1. Si–Si bond rupture in aqueous medium with HF$_{2}$⁻ as the etching species (silicon represented by the cluster SiH$_{2}$(SiH$_{3}$)–SiH$_{3}$), 3 added explicit waters, c(etchant) = 1 mol/L, along the associative path: r2SCAN-D4/SMD//B3LYP-D4 (remark: this method missed its lab check; no saddle was found, so a constrained structure stands in for it) Gibbs energy of the second transition state relative to the separated reactants (Si-Si breaks, 25 °C) 108.8 kJ/mol
2. the aqueous cleavage of the Si-N bond of Si(NH2)3-NH2 (a cluster model of silicon nitride) by HO2⁻ (keeping its O-O bond), 3 further explicit waters, etchant at 1 mol/L, associative path: ωB97M-V/SMD//B3LYP-D4 (remark: this method missed its lab check; in ωB97M-V/SMD it lies below a neighboring minimum, so is no barrier from that side) Gibbs energy of the second transition state relative to the separated reactants (H transfer, 25 °C) 35.4 kJ/mol
3. the aqueous cleavage of the Si-N bond of SiCl(OH)2-NHSiH3 (a cluster model of nitride with leftover Cl) by HF, 3 further explicit waters, etchant at 1 mol/L, associative path: PBE0-D3(BJ)/SMD//B3LYP-D4 (remark: this method missed its lab check; in ωB97M-V/SMD it lies below a neighboring minimum, so is no barrier from that side) Gibbs energy of the second transition state relative to the separated reactants (H transfer, 25 °C) 7.9 kJ/mol
4. the aqueous cleavage of the Si-N bond of Si(NHSiH3)2F-NHSiH3 (a cluster model of silicon nitride) by HO2⁻ (keeping its O-O bond), 3 further explicit waters, etchant at 1 mol/L, associative path: r2SCAN-D4/SMD//B3LYP-D4 (remark: this method missed its lab check; in ωB97M-V/SMD it lies below a neighboring minimum, so is no barrier from that side) Gibbs energy of the second transition state relative to the separated reactants (H transfer, 25 °C) 6.0 kJ/mol
5. aqueous cleavage of the Si-N bond of Si(NH2)2F-NHSiH3 (a cluster model of silicon nitride) by acetic acid, 3 added explicit waters, c(etchant) = 1 mol/L, along the associative path: r2SCAN-D4/SMD//B3LYP-D4 (remark: this method missed its lab check; in ωB97M-V/SMD it lies below a neighboring minimum, so is no barrier from that side) Gibbs energy of the second transition state relative to the separated reactants (H transfer, 25 °C) -15.1 kJ/mol, Gibbs energy of the fifth transition state relative to the separated reactants (H transfer, 25 °C) -24.0 kJ/mol
6. the aqueous cleavage of the Si-O bond of Si(OH)3-OH by HF2⁻ with NH4⁺, 3 further explicit waters, etchant at 1 mol/L, its parts already together, associative path: PBE0-D3(BJ)/SMD//B3LYP-D4 (remark: this method missed its lab check; in ωB97M-V/SMD it lies below a neighboring minimum, so is no barrier from that side) Gibbs energy of the second transition state relative to the separated reactants (H transfer, 25 °C) 34.0 kJ/mol
7. the aqueous cleavage of the Si-O bond of Si(OH)F2-OSiH3 (a cluster model of SiO2) by water (helped by NH4⁺), 3 further explicit waters, etchant at 1 mol/L, associative path: ωB97M-V/SMD//B3LYP-D4 (remark: this method missed its lab check; in ωB97M-V/SMD it lies below a neighboring minimum, so is no barrier from that side) Gibbs energy of the second transition state relative to the separated reactants (H transfer, 25 °C) 34.9 kJ/mol, Gibbs energy of the third transition state relative to the separated reactants (H transfer, 25 °C) 48.1 kJ/mol, Gibbs energy of the fourth transition state relative to the separated reactants (Si-O breaks, 25 °C) 49.0 kJ/mol
8. HF-mediated Ge–O cleavage of Ge(OH)$_{3}$-OSiH$_{3}$ in water (cluster model for the oxide of SiGe), 3 added explicit waters, c(etchant) = 1 mol/L, along the associative path: ωB97M-V/C-PCM//B3LYP-D4 (remark: this method missed its lab check; in ωB97M-V/SMD it lies below a neighboring minimum, so is no barrier from that side) Gibbs energy of the second transition state relative to the separated reactants (H transfer, 25 °C) 17.0 kJ/mol
9. aqueous cleavage of the Si-O bond of Si(OSi(OH)3)F2-OSi(OH)3 (a cluster model of SiO2) by water, 3 additional explicit water molecules, pure water, associative mechanism: ωB97M-V/SMD//B3LYP-D4 (remark: this method missed its lab check; in ωB97M-V/SMD it lies below a neighboring minimum, so is no barrier from that side) Gibbs energy of the second transition state relative to the separated reactants (H transfer, 25 °C) 24.9 kJ/mol
10. aqueous-phase reaction of HF plus H$_{3}$PO$_{4}$ with the low-k SiCOH model cluster Si(OSiH$_{3}$)$_{2}$(CH$_{3}$)–OSiH$_{3}$ that breaks the Si–O bond, microsolvated by 3 additional H2O, c(preassociated etchant) = 1 mol/L, associative path: ωB97M-V/C-PCM//B3LYP-D4 (remark: this method missed its lab check; in ωB97M-V/SMD it lies below a neighboring minimum, so is no barrier from that side) Gibbs energy of the second transition state relative to the separated reactants (2 H transfers, 25 °C) 81.5 kJ/mol
11. Si–O bond cleavage in Si(OH)F$_{2}$-OSiH$_{3}$ (a cluster model of SiO$_{2}$) by H$_{2}$SO$_{4}$ in aqueous solution, microsolvated by 3 additional H2O, c(preassociated etchant) = 1 mol/L, associative path: LC-ωPBE-D3(BJ)/SMD//B3LYP-D4 (remark: this method missed its lab check; in ωB97M-V/SMD it lies below a neighboring minimum, so is no barrier from that side) Gibbs energy of the second transition state relative to the separated reactants (H transfer, 25 °C) 60.3 kJ/mol
12. aqueous cleavage of the Ge-O bond of Ge(GeH3)3-OGeH3 (a cluster model of germanium's native oxide) by OH⁻, 3 added explicit waters, c(etchant) = 1 mol/L, along the associative path: LC-ωPBE-D3(BJ)/SMD//B3LYP-D4 (remark: this method missed its lab check; no saddle was found, so a constrained structure stands in for it) Gibbs energy of the second transition state relative to the separated reactants (Ge-O breaks, 25 °C) 37.0 kJ/mol
13. the aqueous cleavage of the Si-N bond of Si(NHSiH3)3-NH2 (a cluster model of silicon nitride) by F⁻, 3 further explicit waters, etchant at 1 mol/L, associative path: r2SCAN-D4/SMD//B3LYP-D4 (remark: this method missed its lab check; in ωB97M-V/SMD it lies below a neighboring minimum, so is no barrier from that side) Gibbs energy of the second transition state relative to the separated reactants (H transfer, 25 °C) 22.8 kJ/mol
14. Si-N cleavage by F⁻(aq) + NH$_{4}$⁺(aq) in SiF$_{3}$-NHSiH$_{3}$ (SiN cluster model), microsolvated by 3 additional H2O, c(preassociated etchant) = 1 mol/L, associative path: LC-ωPBE-D3(BJ)/SMD//B3LYP-D4 (remark: this method missed its lab check; in ωB97M-V/SMD it lies below a neighboring minimum, so is no barrier from that side) Gibbs energy of the second transition state relative to the separated reactants (Si-O forms, 25 °C) 10.9 kJ/mol, Gibbs energy of the fourth transition state relative to the separated reactants (2 H transfers, 25 °C) -31.5 kJ/mol
15. the aqueous cleavage of the B-O bond of B(OH)2-OSi(OH)3 (a cluster model of borosilicate glass) by acid hydrolysis with H3O⁺, 3 further explicit waters, etchant at 1 mol/L, associative path: r2SCAN-D4/SMD//B3LYP-D4 (remark: this method missed its lab check; in ωB97M-V/SMD it lies below a neighboring minimum, so is no barrier from that side; probably too high, as the hydronium must stay beside the bond) Gibbs energy of the second transition state relative to the separated reactants (H transfer, 25 °C) 55.8 kJ/mol
16. the aqueous cleavage of the Si-C bond of Si(OH)3-C(SiH3)3 (a cluster model of SiC or SiCO) by HF, 3 further explicit waters, etchant at 1 mol/L, associative path: ωB97M-V/C-PCM//B3LYP-D4 (remark: this method missed its lab check; no saddle was found, so a constrained structure stands in for it) Gibbs energy of the second transition state relative to the separated reactants (Si-C breaks, 25 °C) 118.8 kJ/mol
17. reaction in which HCl cleaves the B–O bond of the borosilicate glass model fragment B(OH)$_{2}$-OSi(OH)$_{3}$ in an aqueous medium, microsolvated by 3 additional H2O, c(preassociated etchant) = 1 mol/L, associative path: LC-ωPBE-D3(BJ)/SMD//B3LYP-D4 (remark: this method missed its lab check; in ωB97M-V/SMD it lies below a neighboring minimum, so is no barrier from that side) Gibbs energy of the second transition state relative to the separated reactants (H transfer, 25 °C) 75.1 kJ/mol
18. SiF$_{3}$-N(SiH$_{3}$)$_{2}$ + H$_{3}$O⁺ acid hydrolysis reaction in water (Si–N cleavage, silicon nitride cluster model), 3 added explicit waters, c(etchant) = 1 mol/L, along the associative path: r2SCAN-D4/SMD//B3LYP-D4 (remark: this method missed its lab check; in ωB97M-V/SMD it lies below a neighboring minimum, so is no barrier from that side) Gibbs energy of the second transition state relative to the separated reactants (2 H transfers, 25 °C) 49.5 kJ/mol
19. hydrolysis of the Si–O bond in SiH(OSiH$_{3}$)$_{2}$–OSiH$_{3}$ (hydrogen silsesquioxane cluster model) in water, 3 additional explicit water molecules, pure water, associative mechanism: r2SCAN-D4/SMD//B3LYP-D4 (remark: this method missed its lab check; in ωB97M-V/SMD it lies below a neighboring minimum, so is no barrier from that side) Gibbs energy of the second transition state relative to the separated reactants (H transfer, 25 °C) 65.4 kJ/mol, Gibbs energy of the third transition state relative to the separated reactants (Si-O breaks and H transfer, 25 °C) 67.4 kJ/mol
20. aqueous-phase germanium–oxygen bond cleavage by HF in germanium modeled as the GeH$_{2}$(GeH$_{3}$)–OH cluster, 3 added explicit waters, c(etchant) = 1 mol/L, along the associative path: ωB97M-V/SMD//B3LYP-D4 (remark: this method missed its lab check; no saddle was found, so a constrained structure stands in for it) Gibbs energy of the second transition state relative to the separated reactants (Ge-O breaks, 25 °C) 13.1 kJ/mol
21. Si–Si bond rupture in aqueous medium with OH⁻ as the etching species (silicon represented by the cluster SiH$_{2}$(OH)–Si(SiH$_{3}$)$_{3}$), 3 added explicit waters, c(etchant) = 1 mol/L, along the associative path: ωB97M-V/SMD//B3LYP-D4 (remark: this method missed its lab check; in ωB97M-V/SMD it lies below a neighboring minimum, so is no barrier from that side) Gibbs energy of the second transition state relative to the separated reactants (Si-Si breaks, 25 °C) -4.2 kJ/mol
22. the aqueous cleavage of the Si-N bond of Si(NH2)3-NHSi(NH2)3 (a cluster model of silicon nitride) by HF, 3 further explicit waters, etchant at 1 mol/L, associative path: r2SCAN-D4/SMD//B3LYP-D4 (remark: this method missed its lab check; in ωB97M-V/SMD it lies below a neighboring minimum, so is no barrier from that side) Gibbs energy of the second transition state relative to the separated reactants (H transfer, 25 °C) -25.9 kJ/mol
23. the aqueous cleavage of the Si-O bond of Si(OH)2-O in the ring Si(OH)2O(Si(OH)2O) (a cluster model of strained SiO2) by water (helped by H3PO4), 3 further explicit waters, etchant at 1 mol/L, associative path: r2SCAN-D4/SMD//B3LYP-D4 (remark: this method missed its lab check; in ωB97M-V/SMD it lies below a neighboring minimum, so is no barrier from that side) Gibbs energy of the second transition state relative to the separated reactants (H transfer, 25 °C) 3.2 kJ/mol, Gibbs energy of the third transition state relative to the separated reactants (Si-O breaks and H transfer, 25 °C) 0.9 kJ/mol
24. neutral Ga–As bond hydrolysis in Ga(OH)$_{2}$(H$_{2}$O)–AsH$_{2}$ (GaAs cluster model) in water, pure-water hydrolysis, 3 explicit water molecules added: ωB97M-V/C-PCM//B3LYP-D4 (remark: this method missed its lab check; no saddle was found, so a constrained structure stands in for it; includes the metal's uptake of water; the metal may hold too few waters) Gibbs energy of the second transition state relative to the separated reactants (Ga-As breaks, 25 °C) 92.0 kJ/mol
25. the aqueous oxidation of the Ge-H bond of GeH(SiH3)F-H (a cluster model of SiGe) by peracetic acid, 3 further explicit waters, etchant at 1 mol/L, multistep oxidation: ωB97M-V/C-PCM//B3LYP-D4 (remark: this method missed its lab check; probably too high, as this functional overestimates saddles with a long O-O bond) Gibbs energy of the second transition state relative to the separated reactants (Ge-O forms, H-O forms, Ge-H breaks and O-O breaks, 25 °C) 133.0 kJ/mol
26. oxidation of the germanium–hydrogen bond of GeF$_{3}$-H with H$_{2}$O$_{2}$ in aqueous medium, microsolvated by 3 additional H2O, c(etchant) = 1 mol/L, oxidation in multiple steps: ωB97M-V/SMD//B3LYP-D4 (remark: this method missed its lab check; in ωB97M-V/SMD it lies below a neighboring minimum, so is no barrier from that side) Gibbs energy of the second transition state relative to the separated reactants (H transfer, 25 °C) 33.7 kJ/mol
27. reaction in which HF cleaves the B–O bond of the borosilicate glass model fragment BF$_{2}$-OSi(OH)$_{3}$ in an aqueous medium, 3 added explicit waters, c(etchant) = 1 mol/L, along the associative path: ωB97M-V/SMD//B3LYP-D4 (remark: this method missed its lab check; no saddle was found, so a constrained structure stands in for it) Gibbs energy of the second transition state relative to the separated reactants (B-O breaks and H transfer, 25 °C) 37.8 kJ/mol
28. the aqueous cleavage of the Si-O bond of Si(OH)3-OSn(OH)3 (a cluster model of a silicate of Sn) by HF2⁻, 3 further explicit waters, etchant at 1 mol/L, associative path: ωB97M-V/C-PCM//B3LYP-D4 (remark: this method missed its lab check; in ωB97M-V/SMD it lies below a neighboring minimum, so is no barrier from that side; includes the metal's uptake of water; the metal may hold too few waters; forms with a further bridge, which can be much lower, were left out) Gibbs energy of the second transition state relative to the separated reactants (H transfer, 25 °C) -33.6 kJ/mol
29. Si–Si bond oxidation in SiF$_{3}$-SiH$_{3}$ (Si cluster model) by aqueous HO$_{2}$⁻, microsolvated by 3 additional H2O, c(etchant) = 1 mol/L, oxidation in multiple steps: PBE0-D3(BJ)/SMD//B3LYP-D4 (remark: this method missed its lab check; in ωB97M-V/SMD it lies below a neighboring minimum, so is no barrier from that side) Gibbs energy of the second transition state relative to the separated reactants (2 H transfers, 25 °C) 1.9 kJ/mol, Gibbs energy of the fourth transition state relative to the separated reactants (Si-O breaks, 25 °C) -26.7 kJ/mol
30. aqueous cleavage of the Si-O bond of Si(OSi(OH)3)(OH)2-OSi(OH)3 (a cluster model of SiO2) by HF2⁻, 3 added explicit waters, c(etchant) = 1 mol/L, along the associative path: LC-ωPBE-D3(BJ)/SMD//B3LYP-D4 (remark: this method missed its lab check; in ωB97M-V/SMD it lies below a neighboring minimum, so is no barrier from that side) Gibbs energy of the second transition state relative to the separated reactants (H transfer, 25 °C) 24.8 kJ/mol
31. Nb–N bond cleavage in NbO(OH)2-NHNbO(OH)2 (a cluster model of an oxidized niobium nitride surface) by HCl in aqueous solution, reactants plus 3 explicit H2O, preformed etchant complex conc. 1 M, incoming group attaches to the metal first: LC-ωPBE-D3(BJ)/SMD//B3LYP-D4 (remark: this method missed its lab check; no saddle was found, so a constrained structure stands in for it; includes the metal's uptake of water; the metal may hold too few waters; forms with a further bridge, which can be much lower, were left out) Gibbs energy of the second transition state relative to the separated reactants (Nb-N breaks, 25 °C) -59.6 kJ/mol